Calculated properties

Crystal; Symmetry; System; Functional; Remark; Result
PH* dissociation to H* and P* on the Rh(100) surface; -; -; r2SCAN+rVV10//rev-vdW-DF2; not checked against measurements; ΔE_rxn (species adsorbed separately) -0.43 eV
Al₃Ni₂; P3̄m1; Ta solute, chemical potentials bounded by the elemental phases or spontaneous vacancy formation, competing compounds not considered; PBEsol on r2SCAN geometries; the same calculation in r2SCAN missed its lab check; "Q (V_Al mechanism, equilibrium, Ni-rich, from the most stable site) 2.66 eV; equilibrium Ea for Al-vacancy-assisted diffusion from the ground-state site, Al-rich 3.69 eV"
amorphous In-Ga-Zn oxide (In:Ga:Zn = 1:1:4); -; "In atom (bonded to 5 O; 3.97 Å from the defect) at an O vacancy with one H 3.0 Å away (charge -1; as H on metal; the missing O was bonded to 1 In and 2 Zn; the metals nearest to the vacant site are In at 1.5 Å, Zn at 1.7 Å, Zn at 2.6 Å, Ga at 3.1 Å and Zn at 3.1 Å)"; LAK on r2SCAN geometries; "such values missed their lab check, which had only other elements; a learned potential made the glass; metals trap two of the electrons, and in HSE06 such forms are almost never as stable as charge +1"; ¹¹⁵In quadrupolar coupling constant C_Q -243 MHz
gold dialuminide; Fm3̄m; fluorite, sheared on the (001) plane in the [110] direction, all other stresses relaxed to zero; RPBE; "the same calculation in r2SCAN missed its lab check; in r2SCAN an instability sets in before the peak"; ideal shear strength (ISS) taken as the first peak in true stress 8.88 GPa
the aqueous cleavage of the Ge-O bond of GeF3-OSiH3 (a cluster model of SiGe's oxide) by H3PO4; -; 3 further explicit waters, etchant at 1 mol/L, an alternative to the lowest path found, associative path; r2SCAN-D4/SMD//B3LYP-D4; "this method missed its lab check; rough, as a constrained structure stands in for a saddle"; effective activation Gibbs energy at 25 °C (maximum rise above the lowest preceding minimum, reactants included) 52.9 kJ/mol
clean Ni(111); -; ordered monolayer of the thiol C12H26S (R-SH → RS* + ½ H2, R = dodecyl); optB88-vdW on rev-vdW-DF2 geometries; "not checked against measurements; a small difference, which magnifies errors"; differential reaction energy per molecule from 3.85 to 4.81 molecules/nm² (negative = favorable) -3.2 eV
W(110) with one W atom 4.4 Å below the surface replaced by Rh; -; -; r2SCAN+rVV10 on rescaled rev-vdW-DF2 geometries; the same calculation in rev-vdW-DF2 missed its lab check on pure metals; reaction energy ΔE for host + Rh(s) → Rh-substituted host + W(s) 0.96 eV
O_i near the SiO₂/Si₀.₅Ge₀.₅(001) interface, Si₀.₅Ge₀.₅ strained to Si; -; 0.9 Å into the Si0.5Ge0.5 from interface 2, bonded to 1 Ge + 1 Si at charge 0, bonded to 2 Si at charge -2, Fermi level at the VBM of Si0.5Ge0.5, against O2 molecules; DFT-r2SCAN; "one site in one model; its rebonding leaves an atom further out short of a bond; its depth differs with its charge; not checked against measurements"; "E^f (q = -1) -2.11 eV; E^f (q = -2) -1.49 eV"
amorphous Ga-Zn oxide (Ga:Zn = 1:1); -; "O atom (of a hydroxyl; neighbours Ga at 1.88 Å (which has 4 O), Zn at 1.94 Å (4 O); H at 0.981 Å; 0.98 Å from the defect) at interstitial H (charge +1; as a hydroxyl; nearest metals Zn at 2.3 Å, Zn at 2.3 Å, Ga at 2.4 Å, Zn at 2.5 Å and Ga at 3.0 Å), 1 eV broadening, energy scale calibrated to ZnO's measured peak"; LAK with a full core hole on r2SCAN geometries; "such values missed their lab check; a learned potential made the glass"; "O K-edge absorption threshold (taken at a cross-section of 0.25 Mb) 534.07 eV; intensity-weighted mean energy of the O K-edge absorption (528–548 eV) 539.65 eV; X-ray absorption peak energy Ep (O K edge, 1st of 2 peaks) 537.6 eV; O K-edge absorption peak energy (2nd of 2 peaks) 547.0 eV"
a shorted capacitor of polar (Pca21) HfO2 (001) between Mo(110) electrodes; -; 8 cation planes thick, bcc Mo strained to fit the film, abrupt single-domain model, polarization counted from cubic fluorite, with 1/2 O removed and 1/2 N added for each outermost cation at its top interface, polarized away from the top interface, planes counted from the interface that the polarization points away from; r2SCAN+rVV10; not checked against measurements; "average cation Bader charge in cation layer 1 2.44 e; average cation Bader charge in cation layer 2 2.65 e; average cation Bader charge in cation layer 3 2.66 e; average cation Bader charge in cation layer 4 2.66 e; average cation Bader charge in cation layer 5 2.66 e; average cation Bader charge in cation layer 6 2.66 e"
Ga2O3; C2/m; β-gallia-type structure, axes b < c < a, β = 104°, in uniaxial strain normal to (010), lateral lattice held; DFT-r2SCAN; -; lowest vibrational frequency of a small supercell strained 6% in tension (rigid translations removed, imaginary shown as negative) 3.00 THz
reaction of H₃O⁺(aq) with the AlN model cluster AlF₂(H₂O)-NHAl(OH)₂(H₂O) that hydrolyzes the Al–N bond; -; 1 M etchant, +3 explicit H2O, hydrolytic cleavage; ωB97M-V/SMD//B3LYP-D4; "this method missed its lab check; includes the metal's uptake of water; the metal may hold too few waters; forms with a further bridge, which can be much lower, were left out"; "free energy of the pre-reaction complex with respect to the isolated reactants at 25 °C -37.2 kJ/mol; Gibbs energy of activation Δ‡G from separated reactants (aluminum–nitrogen bond cleavage, T = 25 °C) 25.3 kJ/mol; G(product complex) − G(separated reactants) at 25 °C -91.0 kJ/mol"
amorphous In-Ga-Zn oxide (In:Ga:Zn = 3:1:2); -; "O atom (bonded to 2 In and 1 Ga; 2.92 Å from the defect) at an O vacancy with one H 3.3 Å away (charge -1; as H on metal; the missing O was bonded to 3 In and 1 Zn; the metals nearest to the vacant site are In at 1.7 Å, In at 2.1 Å, In at 2.5 Å, In at 2.7 Å and Zn at 3.7 Å)"; HSE06 on r2SCAN geometries; "such values missed their lab check; a learned potential made the glass; it may ionize in a larger cell; metals trap two of the electrons, and in HSE06 such forms are almost never as stable as charge +1"; NQCC C_Q for ¹⁷O 5.44 MHz
clean (0001) surface of the β polymorph of Si₃N₄; -; "gain peak (mostly the antisymmetric C-H stretch of CH3 bonded to N; the lower in wavenumber of 2 such) in the infrared difference spectrum (after less before, reacting groups only, field normal to the surface, 20 cm-1 line width) of the step SiMe3(NMe2) → SiMe3* + NMe2*, cell covering 1.5 square nanometres"; r2SCAN+rVV10; "not checked against measurements; the product may have lower forms"; IR band strength gained per cell, quoted for a single line with the same peak height 6.0 km/mol
F-terminated Si(100)-(2×1), one F per dimer atom; -; "etch step (*Si)SiF3 + Br(g) → *Si• + SiBrF3(g) (Br• breaking the last Si-Si back bond; once the site has reacted with 2 F2), simulation cell with a 1.18 nm² cross-section parallel to the surface"; HSE06-D3(BJ)//r2SCAN+rVV10 with a ωB97M-V cluster correction; "r2SCAN+rVV10 missed its lab check on barriers; a barrierless path may exist; its electronic state is in doubt; semilocal DFT tends to lower or remove radicals' barriers"; activation barrier relative to the adsorbed state 0.61 eV
the reaction SiHCl3* → SiCl3* + H* on Si-terminated Mo3Si(110) precovered with 3.7 N(CH3)2 per nm²; -; 1.35 nm² cell; rev-vdW-DF2; "this method missed its lab check on clean surfaces' barriers; the layer rearranges into a higher form than its reference, and a lower one may exist; the search may have missed a lower arrangement of the layer; it binds differently on the clean surface; the clean surface's value is doubtful"; coverage-induced shift of the transition-state energy from its clean-surface value, both relative to the gas phase 0.76 eV
Zr(NEtMe)4 adsorbed on bare In0.5Ga0.5As(110); -; coverage 0.51 per nm², intact; r2SCAN+rVV10; the alloy is an ordered stand-in; "closest bonding distance of adsorbate Zr to surface As 2.90 angstrom; closest bonding distance of adsorbate N to surface In 2.30 angstrom; closest bonding distance of adsorbate N to surface Ga 2.10 angstrom; largest Δr(Zr–N) upon adsorption 0.206 angstrom; largest Δr(C–N) upon adsorption 0.040 angstrom; largest Δr(C–H) upon adsorption -0.012 angstrom"
free-standing (001) slab of polar orthorhombic (Pca21) Hf₀.₅Zr₀.₅O₂ with 6 cation layers; -; polar axis c, Hf and Zr in alternate planes, with 1 × (O replaced by N on the positive face and H⁺ added on the negative face) per 26 Å² cell; r2SCAN+rVV10; not checked against measurements; "interlayer relaxation between cation layers 1 and 2 relative to the bulk (numbered from the positive polar surface) -12.8 %; interlayer relaxation between cation layers 2 and 3 relative to the bulk (numbered from the positive polar surface) 1.6 %; interlayer relaxation between cation layers 3 and 4 relative to the bulk (numbered from the positive polar surface) -0.8 %"
bixbyite yttrium sesquioxide; -; defect pair of H at an interstitial site and a Si atom occupying an Y lattice site (Hᵢ–Si_{Y}), charge +2, C1 symmetry, local vibrational mode: the highest of 7, mainly a stretch of O-H; HSE06 at r2SCAN's lattice; rough, as the stretch pulls hard on its neighbours; harm. freq. 3387 cm^-1
the aqueous conversion of [Ba(C2H5O7P2)(H2O)6]⁻ (distorted dodecahedral, singlet, ligand bound by 2 phosphoryl O, protonated at alcohol O and phosphoryl O) to [Ba(C2H5O7P2)(H2O)7]⁻ (capped square antiprismatic, singlet, ligand bound by 2 phosphoryl O, protonated at alcohol O and phosphoryl O); -; "balanced by liquid water; ligand, in any protonation state: 1-hydroxyethane-1,1-diphosphonate"; PBE0-D3(BJ)/SMD//B3LYP-D4 with no outer waters; not checked against measurements; ΔG° at 25 °C 13.1 kJ/mol
RuAl; Pm-3m; randomly placed interstitial B atoms, 11.8 per 100 lattice sites, atoms at rest, averaged over directions; PBEsol + Kubo-Greenwood; not checked against measurements; "ρ0 41.1 μΩ·cm; residual resistivity per unit defect concentration 3.5 μΩ cm per % of sites"
one Ta atom on free-standing monolayer 1H-MoS2 with three empty S columns about one ring; -; -; RPBE on r2SCAN+rVV10 geometries; "the same calculation in r2SCAN+rVV10 missed its lab check; at its deepest site the atom has taken the place of one Mo, which it pushed off"; "E_ads at the most favorable site, referenced to the isolated atom, positive for binding 7.29 eV; most favourable site energy, adatom on the perfect sheet taken as zero -4.98 eV"
wurtzite zinc monoxide; P6₃mc; defect pair of a Si atom occupying a Zn lattice site and a N atom occupying an O lattice site (Si_{Zn}–N_{O}), charge +1, Cs symmetry, local vibrational mode: the 9th highest of 10, mostly of atoms other than the defect's Si and N, in a phonon gap; DFT-r2SCAN; -; "KE(O)/KE(mode) for O at 1.69 Å from defect Si (maximum over 3 such atoms) 0.34; proportion of the vibrational mode's kinetic energy carried by an O neighbour 1.69 Å away from the Si of the defect (2nd greatest share of 3 such neighbours) 0.27; mode kinetic energy fraction on O at 1.69 Å from the defect Si atom (3rd highest value among 3 such neighbors) 0.26"
amorphous In2O3; -; "In atom (bonded to 5 O; 3.75 Å from the defect) at interstitial H (charge +1; as a hydroxyl; nearest metals In at 2.6 Å, In at 2.7 Å, In at 2.7 Å, In at 2.9 Å and In at 2.9 Å)"; HSE06 on r2SCAN geometries; "such values missed their lab check, which had only other elements; a learned potential made the glass"; ¹¹⁵In quadrupolar coupling constant C_Q -251 MHz
Ru; P63/mmc; free-standing 2.99 nm thick (0001) film, 14 atomic layers, with 7.9 F atoms/nm² adsorbed in an ordered layer on the top face; PBEsol on rescaled r2SCAN geometries; not checked against measurements; surface binding energy per adsorbed F atom with respect to ½ F₂ (negative if favourable, not ZPE-corrected) -3.01 eV
second intermediate in the cleavage of the Sc–N bond of the ScN cluster model Sc(OH)F(H₂O)-NHSc(OH)₂(H₂O) by HF₂⁻ in aqueous solution; -; "3 further explicit waters, etchant at 1 mol/L, a path on which the metal first binds the new group; at this point: with the bond whole and a new group other than water on the metal"; ωB97M-V/SMD//B3LYP-D4; -; "Wiberg bond order between the central Sc and the leaving N 0.38; partial charge on the central Sc from IAO population analysis 1.41 e; leaving-nitrogen IAO charge -1.04 e"
Pb-for-Ga substitution in a freestanding monolayer of GaSe; -; -; rev-vdW-DF2; such values missed their lab check; "charge-state transition level (0/1+) referenced to the VBM 0.92 eV; donor ionization energy (0/1+) 0.94 eV; absolute (+1/0) transition level (vacuum level = 0) -5.10 eV; acceptor ionization energy (1-/0) 1.55 eV; charge-state transition level (1-/0) under the CBM 0.31 eV; absolute (0/-1) transition level (vacuum level = 0) -4.46 eV"
antiparallel bilayer of CdI2-type ZnCl2 on GaS sliding from AbbA BaC to AbbA CbA stacking; -; atomic planes listed from the bottom, A/B/C for anions, layers strained to share one in-plane unit cell; DFT (LDA); not checked against measurements; peak interlayer shear stress (out of AbbA BaC stacking) 246 MPa
galena (PbS); Fm-3m; Ge on Pb's site; DFT-HSE06; -; "nearest-neighbour Ge–S distance, charge state 0 2.46 angstrom; distance of the Ge atom from the lattice site, charge 0 0.34 angstrom"
hexagonal lanthanum sesquioxide; -; defect pair of a Zr atom occupying a La lattice site and an Y atom occupying a La lattice site (Zr_{La}–Y_{La}), charge -1, atom: Y with 6 O at 2.21 to 2.45 Å, part of the defect; HSE06 ΔSCF on r2SCAN geometries; such values missed their lab check, which had only other elements; Y 3d XPS chemical shift vs. Y on the La site (q = 0) -0.52 eV
Al₃Os₂; I4/mmm; free-standing (101) slab, 0.36 nm thick,, 6-layer slab, Al-terminated on both sides, outermost Al–Al interlayer spacing 0.59 Å before relaxation, transport along [010] at 300 K; PBEsol on rescaled r2SCAN geometries; not checked against measurements; "width-normalised ballistic conductance for a chemical potential shift of -0.2 eV 1.77 G₀/nm; width-normalised ballistic conductance for a chemical potential shift of -0.1 eV 2.52 G₀/nm; width-normalised ballistic conductance for a chemical potential shift of +0.1 eV 2.25 G₀/nm; width-normalised ballistic conductance for a chemical potential shift of +0.2 eV 1.51 G₀/nm"
reactant complex (RC) of the protolysis Nb(NH₂)₃F₂(g) + NH₃(g) → Nb(NH₂)₄F(g) + HF(g); -; spin-zero state; ωB97X-D3(BJ); -; "entropy with respect to the infinitely separated reactants (298 K, 1 bar) -135.8 J/(mol K); total Hirshfeld charge of the reactant 1 fragment -0.22 e"